Simulation summary

[r2SCAN] monoclinic ordered Rb0.5Li1.5O (C2/m): density-of-states mass of the electrons = 0.61 mₑ, electron mass in the lightest direction = 0.55 mₑ, electron mass in the heaviest direction = 0.68 mₑ, electrons' distance to the next band at their edge = 1.73 eV, density-of-states mass of the holes = 4.96 mₑ, hole mass in the lightest direction = 2.61 mₑ
[r2SCAN] double perovskite MoMgSr2O6 (I4/m): density-of-states mass of the electrons = 2.77 mₑ, electron mass in the lightest direction = 0.92 mₑ, electron mass in the heaviest direction = 1.63 mₑ, electrons' distance to the next band at their edge = 1.00 eV, density-of-states mass of the holes = 8.23 mₑ, hole mass in the lightest direction = 1.35 mₑ
[r2SCAN+rVV10] cubic rubidium silver indium bromide (Rb2AgInBr6) (Fm-3m): density-of-states mass of the electrons = 0.21 mₑ, electron mass in the lightest direction = 0.21 mₑ, electron mass in the heaviest direction = 0.21 mₑ, electrons' distance to the next band at their edge = 3.72 eV, density-of-states mass of the holes = 3.87 mₑ, hole mass in the lightest direction = 0.62 mₑ
[r2SCAN] NaCl-type CaSe: density-of-states mass of the electrons = 1.036 mₑ, electron mass in the lightest direction = 0.409 mₑ, electron mass in the heaviest direction = 0.409 mₑ, electrons' distance to the next band at their edge = 3.06 eV, density-of-states mass of the holes = 1.497 mₑ, hole mass in the lightest direction = 0.773 mₑ
[r2SCAN] CdI2-type MgI2 (P-3m1): density-of-states mass of the electrons = 1.91 mₑ, electron mass in the lightest direction = 0.40 mₑ, electron mass in the heaviest direction = 1.26 mₑ, electrons' distance to the next band at their edge = 1.63 eV, density-of-states mass of the holes in r2SCAN = 1.81 mₑ, hole mass in the lightest direction = 0.53 mₑ
[r2SCAN] triclinic Zn2B2O5 (P-1): density-of-states mass of the electrons = 0.44 mₑ, electron mass in the lightest direction = 0.39 mₑ, electron mass in the heaviest direction = 0.49 mₑ, electrons' distance to the next band at their edge = 2.31 eV, density-of-states mass of the holes = 15.47 mₑ, hole mass in the lightest direction = 4.88 mₑ
[r2SCAN+rVV10] Li4AgCl5 (C2/m): density-of-states mass of the electrons = 0.58 mₑ, electron mass in the lightest direction = 0.57 mₑ, electron mass in the heaviest direction = 0.68 mₑ, electrons' distance to the next band at their edge = 2.68 eV, density-of-states mass of the holes = 8.54 mₑ, hole mass in the lightest direction = 1.56 mₑ
[r2SCAN] NaTiON (Pbcm): density-of-states mass of the electrons = 1.01 mₑ, electron mass in the lightest direction = 0.12 mₑ, electrons' distance to the next band at their edge = 2.09 eV, density-of-states mass of the holes = 0.72 mₑ, hole mass in the lightest direction = 0.12 mₑ, holes' distance to the next band at their edge = 1.06 eV